Computed values

compound; system; method; remark; Ea from the adsorbed reactant [eV]
the reaction Ru(chd)(CO)3* → Ru(cyclo[CH2CHCHCHCHCH])(CO)3* + H* on Al-terminated RuAl(100) precovered with 14.9 Al per nm²; 1.61 nm² cell, chd: 1,3-cyclohexadiene; r2SCAN+rVV10//rev-vdW-DF2; "the same calculation in rev-vdW-DF2 missed its lab check on clean surfaces' barriers; the surface itself rearranges; the layer is metastable"; 1.78